Simulation summary

BiCu3Co4O12 (space group Im-3) by Boltzmann equation in r²SCAN+U+rVV10 -> coherence fraction κ_C/κ_L at 300 K (r2SCAN+U, BTE) 6.00 %, r2SCAN+U BTE mode-averaged phonon linewidth normalized by frequency at 300 K 1.80 %
CdGaSbS (space group R3m) by DD-RSH-CAM with spin-orbit coupling -> computed E_g 0.8 eV
Ag2HgSnSe2S2 (space group C2) by DFT-HSE06 -> computed minimum direct band gap 0.75 eV
Nb2SbS10 (space group P2_12_12) by DFT-HSE06 -> assured m*_DOS,h (HSE06) 6.04 m0, average effective mass of holes parallel to the layers from HSE06 2.75 m0
Hf2GeC (space group P63/mmc) by DFT-r2SCAN -> crystallographic density D_x 11.60 g/cm^3, formation energy with respect to competing phases 24 meV per atom, cohesive energy E_c 6.99 eV/atom, density of states at the Fermi level 0.35 per eV per atom
InSn2Te3 (space group P-3m1) by DFT-PBEsol -> total magnetic moment per atom 0.0 Bohr magnetons per atom
HfSnSe3 (space group Pnma) by r²SCAN+rVV10 -> total magnetic moment per atom 0.0 Bohr magnetons per atom
Ba3MgTaNbO9 (space group P3m1), gap: HSE06, wavelength: 589, thickness: 500 by r²SCAN with independent particles and HSE06's gap, where absorption reaches 1 per μm (remark: by direct transitions alone, 0.36 eV above the indirect gap) -> optical absorption edge taken at α = 1 μm⁻¹ 4.88 eV
Ag2CuGeO4 (space group C2/m), temperature: 300 by Boltzmann equation in the hybrid HSE06 -> mean relative phonon linewidth at 300 K (BTE, HSE06) 1.23 %, HSE06 BTE fraction of phonon thermal conductivity arising from intermode tunneling at 300 K 1.50 %
CeHf3O8 (space group P1) by Boltzmann equation in r²SCAN -> ratio of coherence conductivity κ_c to total lattice thermal conductivity κ_L at 300 K (BTE with the r2SCAN functional) 9.30 %, κ_L,max/κ_L,min at 300 K (r2SCAN, BTE) 1.23, minimum over directions of the lattice thermal conductivity κ_l at 300 K from r2SCAN Boltzmann transport 4.50 W/(m K), r2SCAN Boltzmann-equation mean phonon linewidth relative to frequency at 300 K 2.48 %, isotropic average of the lattice thermal conductivity at 300 K at the r2SCAN level 5.05 W/(m K)
Y4N2S3 (space group C2/m) by DFT-HSE06 -> κ_lat (a axis, 300 K, HSE06 BTE) 6.67 W/(m K), κ_ph,b (300 K, HSE06 BTE) 13.37 W/(m K), c-axis lattice thermal conductivity at 300 K from the Boltzmann transport equation with HSE06 7.01 W/(m K), Λ at κ_cum/κ_L = 0.5 (HSE06 phonon BTE, 300 K) 54.5 nm, isotropic average of κ_l at 300 K in the absence of isotopic disorder (HSE06 Boltzmann transport calculation) 8.96 W/(m K), four-phonon scattering fraction for heat-carrying phonons at 300 K (BTE, HSE06) 6.1 %
ZnSc2Se4 (space group Fd-3m) by DFT-r2SCAN -> κ_L along a at 300 K (BTE, r2SCAN) 6.62 W/(m K), lattice thermal conductivity along the b axis at 300 K (BTE, r2SCAN) 6.62 W/(m K), c-axis lattice thermal conductivity at 300 K from the Boltzmann transport equation with r2SCAN 6.62 W/(m K), phonon mean free path at 50% cumulative lattice thermal conductivity at 300 K (BTE, r2SCAN) 98.4 nm, average lattice thermal conductivity κ_L at 300 K without isotope scattering (Boltzmann transport equation, r2SCAN) 6.74 W/(m K), 4-phonon to total scattering rate ratio for heat-carrying modes (phonon BTE, r2SCAN, 300 K) 7.1 %